First-principles data

| compound | symmetry | system | theory | remark | result |
|---|---|---|---|---|---|
| c-BAs | - | Sb-on-B substitution, net spin 0 μB at charge +2 and 1 μB at charge +1 | HSE06 | - | mass-weighted displacement ΔQ between the charge states (+2/+1) 0.78 amu^½ Å; largest displacement of an atom between the charge states (+2/+1) 0.04 Å |
| zinc-blende GaAs | - | Os-on-Ga substitution, net spin 1 μB at charge 0 and 2 μB at charge -1 | HSE06 | the spin is unsure | mass-weighted displacement ΔQ between the charge states (0/-1) 2.68 amu^½ Å; largest displacement of an atom between the charge states (0/-1) 0.10 Å |
| 4H-SiC | P6_3mc | O-on-C substitution neighboring a vacant C site, on the hexagonal site of C and the quasi-cubic site of C, net spin 1 μB at charge +1 and 0 μB at charge 0 | HSE06 | - | mass-weighted displacement ΔQ between the charge states (+1/0) 1.26 amu^½ Å; largest displacement of an atom between the charge states (+1/0) 0.18 Å |
| interstitial H near the interface of amorphous Al2O3 on amorphous SiO2 | - | 1.5 Å into the amorphous Al2O3 from interface 1, bonded to 1 O at charge +1, bonded to 2 Al at charge -1 | HSE06 | one site in one model; its depth differs with its charge; this method missed its lab check; includes rebonding | mass-weighted displacement ΔQ between the charge states (+1/-1) 11.1 amu^½ Å |
| baddeleyite-type HfO2 | - | N-on-O substitution neighboring a N-on-O substitution, on the O site with 3 Hf neighbours at a mean 2.08 Å and the O site with 3 Hf neighbours at a mean 2.08 Å, net spin 1 μB at charge +1 and 0 μB at charge 0 | DD-r2SCAN | it has rearranged away from the named sites; one charge is never the lowest (negative U) | mass-weighted displacement ΔQ between the charge states (+1/0) 4.66 amu^½ Å; largest displacement of an atom between the charge states (+1/0) 0.42 Å |
| V_W in the near-interface region of amorphous HfO2 on a WS2 monolayer | - | 3.1 Å into the monolayer WS2 from interface 2, at a site bonded to 6 S | HSE06+D3(BJ) | one site in one model; the carrier is trapped on other atoms nearby; not converged with the cell's size; this method missed its lab check; includes rebonding | mass-weighted displacement ΔQ between the charge states (+1/-1) 12.9 amu^½ Å |
| C | Fd-3m | interstitial B, net spin 1 μB at charge 0 and 0 μB at charge -1 | DD-r2SCAN | the same atoms are lower as another defect; may be a broken-symmetry spin state; it has rearranged away from the named sites | mass-weighted displacement ΔQ between the charge states (0/-1) 1.08 amu^½ Å; largest displacement of an atom between the charge states (0/-1) 0.17 Å |
| cubic Te1 Zn1 | F-43m | Sb-on-Zn substitution, net spin 0 μB at charge +1 and 1 μB at charge 0 | HISS | - | mass-weighted displacement ΔQ between the charge states (+1/0) 10.29 amu^½ Å; largest displacement of an atom between the charge states (+1/0) 0.78 Å |
| CaF2 | Fm-3m | Y on Ca's site, net spin 1 μB at charge 0 and 0 μB at charge -1, in a metastable form at charge -1 | HISS | one charge is never the lowest (negative U); one charge would lose its carrier to a band | mass-weighted displacement ΔQ between the charge states (0/-1) 2.54 amu^½ Å; largest displacement of an atom between the charge states (0/-1) 0.13 Å |
| hexagonal La2O3 | P-3m1 | Sn-on-La substitution, net spin 0 μB at charge -1 and 1 μB at charge -2, in a metastable form at charge -1 | r²SCAN | one charge is never the lowest (negative U); one charge would lose its carrier to a band | mass-weighted displacement ΔQ between the charge states (-1/-2) 8.97 amu^½ Å; largest displacement of an atom between the charge states (-1/-2) 0.59 Å |
| c-Si | - | Pt substitutional neighboring a Se substitutional, net spin 0 μB at charge +2 and 1 μB at charge +1 | HSE06 | - | mass-weighted displacement ΔQ between the charge states (+2/+1) 1.66 amu^½ Å; largest displacement of an atom between the charge states (+2/+1) 0.10 Å |
| monoclinic Ga1 In1 O4 Zn1 | P2/m | Mg-on-Zn substitution neighboring a N-on-O substitution, with its cations ordered, on the O site with 2 Ga + 2 Zn neighbours at a mean 1.99 Å, net spin 1 μB at charge +2 and 0 μB at charge +1, in a metastable form at charge +1 | DD-r2SCAN | one charge is never the lowest (negative U); the pair isn't bound at some charges | mass-weighted displacement ΔQ between the charge states (+2/+1) 2.71 amu^½ Å; largest displacement of an atom between the charge states (+2/+1) 0.18 Å |
| β-Ga2O3 | C2/m | S-on-O substitution, on the O site with 3 Ga neighbours at a mean 1.91 Å, net spin 0 μB at charge +2 and 1 μB at charge +1 | HISS | one charge is never the lowest (negative U) | mass-weighted displacement ΔQ between the charge states (+2/+1) 5.92 amu^½ Å; largest displacement of an atom between the charge states (+2/+1) 0.83 Å |
| bixbyite In2O3 | - | Pd-on-In substitution, on the In site with 6 O neighbours at a mean 2.18 Å, net spin 0 μB at charge +1 and 1 μB at charge 0 | HISS | - | mass-weighted displacement ΔQ between the charge states (+1/0) 2.28 amu^½ Å; largest displacement of an atom between the charge states (+1/0) 0.27 Å |
| zinc-blende GaSb | F-43m | antisite Ga on the Sb sublattice, net spin 1 μB at charge -1 and 0 μB at charge -2 | HSE06 | depends on the cell's size | mass-weighted displacement ΔQ between the charge states (-1/-2) 1.73 amu^½ Å; largest displacement of an atom between the charge states (-1/-2) 0.06 Å |
| rutile SnO2 | P42/mnm | Fe on Sn's site, net spin 3 μB at charge +1 and 4 μB at charge 0 | HISS | - | mass-weighted displacement ΔQ between the charge states (+1/0) 1.48 amu^½ Å; largest displacement of an atom between the charge states (+1/0) 0.15 Å |
| wurtzite BeO | P63mc | B on Be's site, net spin 0 μB at charge +1 and 1 μB at charge 0 | DD-r2SCAN | one charge is never the lowest (negative U) | mass-weighted displacement ΔQ between the charge states (+1/0) 2.84 amu^½ Å; largest displacement of an atom between the charge states (+1/0) 0.69 Å |
| As vacancy near the pseudomorphic In0.5Ga0.5As/InP(001) interface | - | 0.8 Å into the In0.5Ga0.5As from interface 1, at a site bonded to 1 Ga + 3 In | HSE06 | one site in one model; one charge is only metastable; this method missed its lab check | mass-weighted displacement ΔQ between the charge states (+3/+1) 18.0 amu^½ Å |
| tetragonal SrTiO3 | I4/mcm | Tc on Ti's site, net spin 2 μB at charge +1 and 3 μB at charge 0 | DD-r2SCAN | depends on the cell's size; may include a distortion of the host itself | mass-weighted displacement ΔQ between the charge states (+1/0) 1.67 amu^½ Å; largest displacement of an atom between the charge states (+1/0) 0.09 Å |
| Hf1 O4 Zr1 | Pc | N-on-O substitution, on the O site with 2 Hf + 1 Zr neighbours at a mean 2.11 Å, net spin 0 μB at charge +1 and 1 μB at charge 0 | r²SCAN | one charge is never the lowest (negative U) | mass-weighted displacement ΔQ between the charge states (+1/0) 5.94 amu^½ Å; largest displacement of an atom between the charge states (+1/0) 0.80 Å |
| sapphire (Al2O3) | - | La-on-Al substitution neighboring a vacant O site, net spin 0 μB at charge 0 and 1 μB at charge -1 | HSE06 | - | mass-weighted displacement ΔQ between the charge states (0/-1) 2.25 amu^½ Å; largest displacement of an atom between the charge states (0/-1) 0.15 Å |
| cubic Sc2O3 | - | Zr-on-Sc substitution, on the Sc site with 6 O neighbours at a mean 2.12 Å, net spin 1 μB at charge 0 and 0 μB at charge -1 | DD-r2SCAN | one charge is never the lowest (negative U) | mass-weighted displacement ΔQ between the charge states (0/-1) 1.99 amu^½ Å; largest displacement of an atom between the charge states (0/-1) 0.13 Å |
| wurtzite AlN | - | W-on-Al substitution, net spin 4 μB at charge -1 and 5 μB at charge -2 | DD-r2SCAN | - | mass-weighted displacement ΔQ between the charge states (-1/-2) 4.92 amu^½ Å; largest displacement of an atom between the charge states (-1/-2) 0.32 Å |
| an O vacancy near the interface of orthorhombic Hf0.5Zr0.5O2(100) on amorphous Al2O3 | - | 4.2 Å into the amorphous Al2O3 from interface 1, at a site bonded to 3 Al | HSE06 | one site in one model; not converged with the cell's size; a lower structure may be missing; this method missed its lab check; includes rebonding | mass-weighted displacement ΔQ between the charge states (+2/0) 10.3 amu^½ Å |
| zinc-blende AlAs | - | O-on-As substitution, net spin 0 μB at charge +1 and 1 μB at charge 0 | HSE06 | - | mass-weighted displacement ΔQ between the charge states (+1/0) 2.99 amu^½ Å; largest displacement of an atom between the charge states (+1/0) 0.52 Å |
| h-BN | P63/mmc | vacancy of B, net spin 1 μB at charge 0 and 2 μB at charge -1 | HSE06 | may be a broken-symmetry spin state | mass-weighted displacement ΔQ between the charge states (0/-1) 0.80 amu^½ Å; largest displacement of an atom between the charge states (0/-1) 0.10 Å |
| C interstitial near the Al2O3/4H-SiC(0001) interface | - | 0.6 Å into the amorphous Al2O3 from interface 2, the C face, (000-1), of 4H-SiC against Al2O3, bonded to 1 C + 1 O at charge +2, bonded to 1 Al + 1 C + 1 O at charge -4 | HSE06 | one site in one model; includes a wider rearrangement of the stack; not converged with the cell's size; this method missed its lab check; includes rebonding | mass-weighted displacement ΔQ between the charge states (0/-4) 22.2 amu^½ Å |
| MgO | Fm-3m | Au on Mg's site, net spin 1 μB at charge 0 and 0 μB at charge -1 | r²SCAN | - | mass-weighted displacement ΔQ between the charge states (0/-1) 1.60 amu^½ Å; largest displacement of an atom between the charge states (0/-1) 0.14 Å |
| α-quartz SiO2 | P3221 | Sn on Si's site next to a vacancy of Si, net spin 0 μB at charge -2 and 1 μB at charge -3 | r²SCAN | the same atoms are lower as another defect; it has rearranged away from the named sites; one charge is never the lowest (negative U); an unsure charge correction | mass-weighted displacement ΔQ between the charge states (-2/-3) 10.39 amu^½ Å; largest displacement of an atom between the charge states (-2/-3) 1.16 Å |
| wurtzite GaN | - | B-on-Ga substitution neighboring a vacant N site, net spin 1 μB at charge +2 and 0 μB at charge +1, in a metastable form at charge +1 | HISS | one charge is never the lowest (negative U) | mass-weighted displacement ΔQ between the charge states (+2/+1) 3.89 amu^½ Å; largest displacement of an atom between the charge states (+2/+1) 0.29 Å |
| near-interfacial O vacancy in the Al2O3/In0.5Ga0.5As(001) heterostructure (As-terminated substrate) | - | 5.2 Å into the amorphous Al2O3 from interface 1, the upper As-terminated (001) face of In0.5Ga0.5As against Al2O3, at a site bonded to 3 Al | HSE06 | one site in one model; one charge is only metastable; the glass itself may hold the carrier; not converged with the cell's size; a lower structure may be missing; this method missed its lab check; includes rebonding | mass-weighted displacement ΔQ between the charge states (+2/0) 14.6 amu^½ Å |
| β-Si3N4 | P63/m | O on N's site next to interstitial H, on the N site with 3 Si neighbours at a mean 1.74 Å, net spin 1 μB at charge -1 and 0 μB at charge -2, in a metastable form at charge -1 | HISS | one charge is never the lowest (negative U); it has rearranged away from the named sites; the pair isn't bound at some charges | mass-weighted displacement ΔQ between the charge states (-1/-2) 5.32 amu^½ Å; largest displacement of an atom between the charge states (-1/-2) 0.96 Å |